Simulation summary

An O atom (bonded to 2 In and 1 Ga; 2.39 Å from the defect) at interstitial H (charge -1; as H on metal; nearest metals Ga at 1.5 Å, Ga at 1.9 Å, Ga at 2.8 Å, In at 3.0 Å and Ga at 3.1 Å) in amorphous In-Ga oxide (In:Ga = 1:2) was studied in DFT-r2SCAN (remark: not checked against measurements; a learned potential made the glass; usually not the lowest form at this charge; without the cell's charged background, about 0.2 eV higher per unit of positive charge; with the core hole its sign may differ), where its O 1s binding energy shift in the initial-state approximation, relative to the O mean in the pristine film equals -0.39 eV and its initial-state chemical shift of the O 1s XPS binding energy from the same atom's defect-free value equals -0.05 eV.

An O atom (bonded to 2 Ga and 1 Zn; 2.69 Å from the defect) at an O vacancy holding two H (charge 0; as two H on metals; the missing O was bonded to 3 Ga and 1 Zn; nearest metals Ga at 1.7 Å, Ga at 2.0 Å, Ga at 2.4 Å, Zn at 2.7 Å and Ga at 3.5 Å) in amorphous mixed oxide of indium, gallium and zinc in the atomic proportions 1:4:1 was studied in DFT-r2SCAN (remark: not checked against measurements; a learned potential made the glass; with the core hole its sign may differ), where its O 1s binding energy shift in the initial-state approximation, relative to the O mean in the pristine film equals -0.57 eV and its initial-state chemical shift of the O 1s XPS binding energy from the same atom's defect-free value equals 0.24 eV.

An O atom (bonded to 3 In; to 4 In without the defect; 3.60 Å from the defect) at interstitial H (charge -1; as a hydroxyl; nearest metals In at 2.6 Å, In at 2.7 Å, In at 2.7 Å, In at 2.8 Å and In at 2.9 Å) in a-In₂O₃ was studied in DFT-r2SCAN (remark: not checked against measurements; a learned potential made the glass; it may ionize in a larger cell; metals trap two of the electrons, and in HSE06 such forms are almost never as stable as charge +1; includes a lasting rearrangement of the glass; without the cell's charged background, about 0.2 eV higher per unit of positive charge; with the core hole its sign may differ), where its O 1s binding energy shift in the initial-state approximation, relative to the O mean in the pristine film equals -0.04 eV and its initial-state chemical shift of the O 1s XPS binding energy from the same atom's defect-free value equals -0.41 eV.

An O atom (bonded to 1 In and 2 Ga; 2.30 Å from the defect) at interstitial H (charge -1; as a hydroxyl; nearest metals Ga at 2.6 Å, Ga at 2.6 Å, Ga at 2.8 Å, Ga at 2.8 Å and In at 3.0 Å) in amorphous ternary oxide containing indium and gallium in a mole ratio of 1 to 5 was studied in DFT-r2SCAN (remark: not checked against measurements; a learned potential made the glass; the structure isn't a minimum in HSE06; metals trap two of the electrons, and in HSE06 such forms are almost never as stable as charge +1; includes a lasting rearrangement of the glass; without the cell's charged background, about 0.2 eV higher per unit of positive charge; with the core hole its sign may differ), where its O 1s binding energy shift in the initial-state approximation, relative to the O mean in the pristine film equals -0.27 eV and its initial-state chemical shift of the O 1s XPS binding energy from the same atom's defect-free value equals 0.08 eV.

Within DFT-r2SCAN, an O atom (bonded to 1 In and 3 Zn; 3.27 Å from the defect) at an O vacancy (charge 0; the missing O was bonded to 3 In and 1 Zn; nearest metals In at 2.0 Å, In at 2.2 Å, In at 2.5 Å, Zn at 3.3 Å and In at 3.5 Å) in amorphous In-Zn oxide (In:Zn = 5:1) (remark: not checked against measurements; a learned potential made the glass; it may ionize in a larger cell; with the core hole its sign may differ) is found to have an O 1s binding energy shift in the initial-state approximation, relative to the O mean in the pristine film of 0.05 eV and an initial-state chemical shift of the O 1s XPS binding energy from the same atom's defect-free value of -0.04 eV.

Within DFT-r2SCAN, an O atom (neighbours Ga at 1.80 Å (which has 3 O), Ga at 1.83 Å (4 O), Ga at 2.17 Å (5 O); 2.6 Å from the defect) at an O vacancy holding two H (charge 0; as two H on metals; the missing O was bonded to 3 Ga; nearest metals Ga at 1.8 Å, Ga at 1.9 Å, Ga at 2.0 Å, Ga at 2.8 Å and Ga at 3.2 Å) in a-Ga₂O₃ (remark: not checked against measurements; a learned potential made the glass; with the core hole its sign may differ) is found to have an O 1s binding energy shift in the initial-state approximation, relative to the O mean in the pristine film of -0.17 eV and an initial-state chemical shift of the O 1s XPS binding energy from the same atom's defect-free value of 0.35 eV.

An O atom (of a hydroxyl; neighbours Zn at 1.97 Å (which has 4 O), Zn at 2.01 Å (4 O), Zn at 2.06 Å (4 O); H at 1.006 Å; 1.01 Å from the defect) at interstitial H (charge +1; as a hydroxyl; nearest metals Zn at 2.2 Å, Zn at 2.3 Å, Zn at 2.4 Å, Zn at 2.5 Å and Zn at 2.6 Å) in amorphous In-Zn oxide (In:Zn = 1:5) was studied in DFT-r2SCAN (remark: not checked against measurements; a learned potential made the glass; without the cell's charged background, about 0.2 eV higher per unit of positive charge; with the core hole its sign may differ), where its O 1s binding energy shift in the initial-state approximation, relative to the O mean in the pristine film equals 1.01 eV and its initial-state chemical shift of the O 1s XPS binding energy from the same atom's defect-free value equals 1.20 eV.

An O atom (bonded to 2 In and 1 Ga; 3.66 Å from the defect) at interstitial H (charge -1; as a hydroxyl; nearest metals Ga at 2.4 Å, Zn at 2.4 Å, In at 2.7 Å, Ga at 3.0 Å and Ga at 3.0 Å) in amorphous In-Ga-Zn oxide (In:Ga:Zn = 1:3:2) was studied in DFT-r2SCAN (remark: not checked against measurements; a learned potential made the glass; metals trap two of the electrons, and in HSE06 such forms are almost never as stable as charge +1; without the cell's charged background, about 0.2 eV higher per unit of positive charge; with the core hole its sign may differ), where its O 1s binding energy shift in the initial-state approximation, relative to the O mean in the pristine film equals -0.54 eV and its initial-state chemical shift of the O 1s XPS binding energy from the same atom's defect-free value equals -0.37 eV.

An O atom (bonded to 2 Ga and 1 Zn; 3.50 Å from the defect) at an O vacancy (charge +2; the missing O was bonded to 4 Zn; nearest metals Zn at 1.8 Å, Zn at 2.1 Å, Zn at 2.4 Å, Zn at 2.5 Å and Ga at 3.0 Å) in amorphous ternary oxide containing gallium and zinc in a mole ratio of 1 to 1 was studied in DFT-r2SCAN (remark: not checked against measurements; a learned potential made the glass; without the cell's charged background, about 0.2 eV higher per unit of positive charge; with the core hole its sign may differ), where its O 1s binding energy shift in the initial-state approximation, relative to the O mean in the pristine film equals -0.49 eV and its initial-state chemical shift of the O 1s XPS binding energy from the same atom's defect-free value equals 0.04 eV.

An O atom (bonded to 3 In and 1 Zn; 3.49 Å from the defect) at an O vacancy holding two H (charge +2; as one H on metal and a hydroxyl; the missing O was bonded to 3 In and 1 Ga; nearest metals Ga at 1.8 Å, In at 2.2 Å, In at 2.5 Å, In at 2.8 Å and In at 3.6 Å) in amorphous mixed oxide of indium, gallium and zinc in the atomic proportions 10:1:1 was studied in DFT-r2SCAN (remark: not checked against measurements; a learned potential made the glass; includes a lasting rearrangement of the glass; without the cell's charged background, about 0.2 eV higher per unit of positive charge; with the core hole its sign may differ), where its O 1s binding energy shift in the initial-state approximation, relative to the O mean in the pristine film equals 0.04 eV and its initial-state chemical shift of the O 1s XPS binding energy from the same atom's defect-free value equals -0.23 eV.

Within DFT-r2SCAN, an O atom (bonded to 2 In and 2 Zn; 3.81 Å from the defect) at interstitial H (charge -1; as H on metal; nearest metals Zn at 1.6 Å, Zn at 1.8 Å, Zn at 2.5 Å, In at 2.9 Å and Zn at 3.3 Å) in amorphous ternary oxide containing indium and zinc in a mole ratio of 1 to 2 (remark: not checked against measurements; a learned potential made the glass; usually not the lowest form at this charge; without the cell's charged background, about 0.2 eV higher per unit of positive charge; with the core hole its sign may differ) is found to have an O 1s binding energy shift in the initial-state approximation, relative to the O mean in the pristine film of 0.01 eV and an initial-state chemical shift of the O 1s XPS binding energy from the same atom's defect-free value of 0.07 eV.

Within DFT-r2SCAN, an O atom (neighbours Ga at 1.87 Å (which has 4 O), Ga at 1.95 Å (5 O), Ga at 1.98 Å (4 O); 2.55 Å from the defect) at an O vacancy holding one H (charge -1; as H on metal; the missing O was bonded to 3 Ga; nearest metals Ga at 1.6 Å, Ga at 1.7 Å, Ga at 2.2 Å, Ga at 3.2 Å and Ga at 3.3 Å) in amorphous ternary oxide containing gallium and zinc in a mole ratio of 5 to 1 (remark: not checked against measurements; a learned potential made the glass; metals trap two of the electrons; without the cell's charged background, about 0.2 eV higher per unit of positive charge; with the core hole its sign may differ) is found to have an O 1s binding energy shift in the initial-state approximation, relative to the O mean in the pristine film of -0.12 eV and an initial-state chemical shift of the O 1s XPS binding energy from the same atom's defect-free value of -0.24 eV.

Within DFT-r2SCAN, an O atom (bonded to 1 In and 1 Ga; to 1 In and 2 Ga without the defect; 2.92 Å from the defect) at an O vacancy holding two H (charge +2; as one H on metal and a hydroxyl; the missing O was bonded to 2 In and 1 Ga; nearest metals Ga at 1.8 Å, In at 2.3 Å, In at 2.9 Å, In at 3.7 Å and Ga at 3.7 Å) in amorphous ternary oxide containing indium and gallium in a mole ratio of 1 to 1 (remark: not checked against measurements; a learned potential made the glass; without the cell's charged background, about 0.2 eV higher per unit of positive charge; with the core hole its sign may differ) is found to have an O 1s binding energy shift in the initial-state approximation, relative to the O mean in the pristine film of -0.07 eV and an initial-state chemical shift of the O 1s XPS binding energy from the same atom's defect-free value of -0.02 eV.

An O atom (bonded to 2 In and 1 Ga; 3.26 Å from the defect) at an O vacancy holding one H (charge +1; as H on metal; the missing O was bonded to 3 In and 1 Zn; nearest metals In at 1.8 Å, Zn at 2.0 Å, In at 2.2 Å, Ga at 3.5 Å and Zn at 3.7 Å) in amorphous mixed oxide of indium, gallium and zinc in the atomic proportions 2:1:2 was studied in DFT-r2SCAN (remark: not checked against measurements; a learned potential made the glass; includes a lasting rearrangement of the glass; without the cell's charged background, about 0.2 eV higher per unit of positive charge; with the core hole its sign may differ), where its O 1s binding energy shift in the initial-state approximation, relative to the O mean in the pristine film equals 0.14 eV and its initial-state chemical shift of the O 1s XPS binding energy from the same atom's defect-free value equals 0.07 eV.

An O atom (bonded to 2 In and 1 Ga; 2.74 Å from the defect) at an O vacancy (charge +2; the missing O was bonded to 2 In and 1 Zn; nearest metals Zn at 2.4 Å, Zn at 2.6 Å, In at 2.7 Å, In at 3.0 Å and In at 3.1 Å) in amorphous mixed oxide of indium, gallium and zinc in the atomic proportions 2:1:3 was studied in DFT-r2SCAN (remark: not checked against measurements; a learned potential made the glass; without the cell's charged background, about 0.2 eV higher per unit of positive charge; with the core hole its sign may differ), where its O 1s binding energy shift in the initial-state approximation, relative to the O mean in the pristine film equals -0.14 eV and its initial-state chemical shift of the O 1s XPS binding energy from the same atom's defect-free value equals 0.24 eV.

Within DFT-r2SCAN, an O atom (bonded to 2 In and 1 Ga; 3.24 Å from the defect) at an O vacancy (charge 0; the missing O was bonded to 2 In and 1 Ga; nearest metals Ga at 1.4 Å, In at 2.0 Å, In at 2.0 Å, Ga at 3.1 Å and Zn at 3.1 Å) in underdense amorphous InGaZnO₄ of density 4.75 g/cm³ (remark: not checked against measurements; a learned potential made the glass; with the core hole its sign may differ) is found to have an O 1s binding energy shift in the initial-state approximation, relative to the O mean in the pristine film of -0.32 eV and an initial-state chemical shift of the O 1s XPS binding energy from the same atom's defect-free value of -0.01 eV.

Within DFT-r2SCAN, an O atom (bonded to 3 Ga; 3.80 Å from the defect) at an O vacancy holding one H (charge +1; as H on metal; the missing O was bonded to 2 Ga and 1 Zn; nearest metals Ga at 2.1 Å, Zn at 2.3 Å, Ga at 2.4 Å, Ga at 3.0 Å and Zn at 3.2 Å) in amorphous ternary oxide containing gallium and zinc in a mole ratio of 1 to 2 (remark: not checked against measurements; a learned potential made the glass; includes a lasting rearrangement of the glass; without the cell's charged background, about 0.2 eV higher per unit of positive charge; with the core hole its sign may differ) is found to have an O 1s binding energy shift in the initial-state approximation, relative to the O mean in the pristine film of 0.69 eV and an initial-state chemical shift of the O 1s XPS binding energy from the same atom's defect-free value of 0.26 eV.

An O atom (bonded to 2 Ga and 2 Zn; 3.05 Å from the defect) at an O vacancy (charge 0; the missing O was bonded to 3 In and 1 Zn; nearest metals Zn at 1.7 Å, In at 2.0 Å, In at 2.2 Å, In at 2.8 Å and Zn at 3.0 Å) in amorphous In-Ga-Zn oxide (In:Ga:Zn = 5:1:3) was studied in DFT-r2SCAN (remark: not checked against measurements; a learned potential made the glass; it may ionize in a larger cell; with the core hole its sign may differ), where its O 1s binding energy shift in the initial-state approximation, relative to the O mean in the pristine film equals 0.29 eV and its initial-state chemical shift of the O 1s XPS binding energy from the same atom's defect-free value equals -0.11 eV.

Within DFT-r2SCAN, an O atom (of a hydroxyl; neighbours Ga at 1.87 Å (which has 4 O), In at 2.16 Å (5 O); H at 1.006 Å; 1.01 Å from the defect) at interstitial H (charge +1; as a hydroxyl; nearest metals Ga at 2.5 Å, Zn at 2.6 Å, Ga at 2.7 Å, In at 2.7 Å and In at 2.8 Å) in amorphous In-Ga-Zn oxide (In:Ga:Zn = 1:1:2) (remark: not checked against measurements; a learned potential made the glass; includes a lasting rearrangement of the glass; without the cell's charged background, about 0.2 eV higher per unit of positive charge; with the core hole its sign may differ) is found to have an O 1s binding energy shift in the initial-state approximation, relative to the O mean in the pristine film of 0.50 eV and an initial-state chemical shift of the O 1s XPS binding energy from the same atom's defect-free value of 1.02 eV.

Within DFT-r2SCAN, an O atom (neighbours Ga at 1.84 Å (which has 4 O), Ga at 1.90 Å (4 O), Ga at 1.90 Å (5 O)) in amorphous Ga-Zn oxide (Ga:Zn = 2:1) (defect-free, quenched sample 7) (remark: not checked against measurements; a learned potential made the glass) is found to have an O 1s binding energy shift in the initial-state approximation, relative to the O mean in the pristine film of 0.30 eV.

Within DFT-r2SCAN, an O atom (bonded to 1 In and 2 Ga; to 2 In and 2 Ga without the defect; 3.76 Å from the defect) at an O vacancy (charge +2; the missing O was bonded to 1 In and 2 Ga; nearest metals In at 2.0 Å, Ga at 2.3 Å, Ga at 2.5 Å, Ga at 3.5 Å and Ga at 3.7 Å) in amorphous mixed oxide of indium, gallium and zinc in the atomic proportions 2:3:1 (remark: not checked against measurements; a learned potential made the glass; includes a lasting rearrangement of the glass; without the cell's charged background, about 0.2 eV higher per unit of positive charge; with the core hole its sign may differ) is found to have an O 1s binding energy shift in the initial-state approximation, relative to the O mean in the pristine film of 0.32 eV and an initial-state chemical shift of the O 1s XPS binding energy from the same atom's defect-free value of -0.12 eV.

Within DFT-r2SCAN, an O atom (bonded to 2 Ga and 1 Zn; 3.68 Å from the defect) at interstitial H (charge +1; as a hydroxyl; nearest metals Zn at 2.4 Å, Zn at 2.4 Å, Zn at 2.5 Å, In at 2.8 Å and Ga at 2.8 Å) in amorphous In-Ga-Zn oxide (In:Ga:Zn = 1:3:6) (remark: not checked against measurements; a learned potential made the glass; includes a lasting rearrangement of the glass; without the cell's charged background, about 0.2 eV higher per unit of positive charge; with the core hole its sign may differ) is found to have an O 1s binding energy shift in the initial-state approximation, relative to the O mean in the pristine film of -0.50 eV and an initial-state chemical shift of the O 1s XPS binding energy from the same atom's defect-free value of 0.03 eV.